ZrSnS<sub>3</sub>Se (space group #31) / r2SCAN+D3(BJ) / formation energy from the elements -1.12 eV atom⁻¹
Zr<sub>5</sub>C<sub>2</sub>N<sub>3</sub> (space group #139) / r2SCAN+rVV10 / formation energy from the elements -1.67 eV atom⁻¹
ordered Zr<sub>0.5</sub>Ti<sub>0.5</sub>GeO<sub>4</sub> (space group #82) / DFT-r2SCAN / formation energy from the elements -2.61 eV atom⁻¹
Ca<sub>5</sub>Pd<sub>2</sub> (space group #15) / DFT-HSE06 (remark: doubtful: it includes the strain energy of another functional's geometry) / formation energy from the elements -0.53 eV atom⁻¹
Sc<sub>3</sub>ZnAl<sub>3</sub>Si<sub>2</sub> (space group #189) / DFT-r2SCAN / formation energy from the elements -0.61 eV atom⁻¹
LaIrZn (space group P-62m) / LAK (remark: doubtful: it includes the strain energy of another functional's geometry) / formation energy from the elements -0.69 eV atom⁻¹
NiNbP<sub>2</sub> (space group #194) / vdW-DF2 (remark: doubtful: it includes the strain energy of another functional's geometry) / formation energy from the elements -0.48 eV atom⁻¹
MgRh<sub>3</sub>B (space group #221) / mBEEF / formation energy from the elements -0.47 eV atom⁻¹
In<sub>5</sub>Ga<sub>3</sub>NAs<sub>7</sub> (space group #146) / PET-OMat-S (machine-learned potential) / formation energy from the elements -0.04 eV atom⁻¹
Sc<sub>4</sub>BiS<sub>3</sub> (space group #47) / vdW-DF-cx (remark: doubtful: it includes the strain energy of another functional's geometry) / formation energy from the elements -1.76 eV atom⁻¹
La2YIn3Se6 (space group C2/m) / PET-OMAD-S (machine-learned potential) / formation energy from the elements -1.26 eV atom⁻¹
BaGaAlTe4 (space group P4/nbm) / DFT-PBEsol / formation energy from the elements -0.81 eV atom⁻¹
Ca<sub>3</sub>Ag<sub>2</sub>Al<sub>7</sub> (space group #166) / DFT-r2SCAN / formation energy from the elements -0.34 eV atom⁻¹
ordered Cd<sub>0.25</sub>Hg<sub>0.125</sub>Zn<sub>0.625</sub>S (space group #8) / DFT-HSE06 (remark: doubtful: it includes the strain energy of another functional's geometry) / formation energy from the elements -0.81 eV atom⁻¹
V6CrOs3Ru2 (space group Immm) / PET-OMat-S (machine-learned potential) / formation energy from the elements -0.28 eV atom⁻¹
Y5SiSe5 (space group C2/m) / r2SCAN+SOC (remark: doubtful: it includes the strain energy of another functional's geometry) / formation energy from the elements -1.99 eV atom⁻¹
Sb<sub>3</sub>Te<sub>2</sub>Se<sub>2</sub> (space group #12) / optB88-vdW (remark: doubtful: it includes the strain energy of another functional's geometry) / formation energy from the elements -0.13 eV atom⁻¹
CoB (space group #62) / PET-OMat-S (machine-learned potential) / formation energy from the elements -0.38 eV atom⁻¹
KRh<sub>2</sub>P<sub>2</sub> (space group #139) / DFT-HSE06 (remark: doubtful: it includes the strain energy of another functional's geometry) / formation energy from the elements -0.88 eV atom⁻¹
Rh<sub>4</sub>Al (space group #87) / optPBE-vdW (remark: doubtful: it includes the strain energy of another functional's geometry) / formation energy from the elements -0.37 eV atom⁻¹
Pd<sub>2</sub>CdIn<sub>5</sub> (space group #38) / AM05 (remark: doubtful: it includes the strain energy of another functional's geometry) / formation energy from the elements -0.28 eV atom⁻¹
In<sub>3</sub>Se (space group #166) / DFT (LDA) (remark: doubtful: it includes the strain energy of another functional's geometry) / formation energy from the elements -0.20 eV atom⁻¹
HfSnGe2O8 (space group Cmmm) / DFT-PBEsol / formation energy from the elements -2.11 eV atom⁻¹
AgBiSb2Te4 (space group I4/mmm) / BLYP (remark: doubtful: it includes the strain energy of another functional's geometry) / formation energy from the elements 0.05 eV atom⁻¹